Computed values

formula; space group; case; functional; remark; result
AuInGeSe2S2; No. 5; +0.8% [100] uniaxial strain; HSE06; doubtful; hole mass (harmonic mean over directions) 1.286 m_e
TiS; No. 187; biaxially strained by +2.4% in the (11-20) plane; HSE12; -; density of states within about 0.2 eV of the Fermi level 0.072 states/eV per atom